With r²SCAN+rVV10, we obtain for Ca3AlGa2Si2TaO14 (No. 5) (remark: doubtful: it includes the strain energy of another functional's geometry) an E_mix (ref. Ca3Ga3Si2TaO14 and Ca3Al3Si2TaO14, both P321) of 0.358 meV/atom.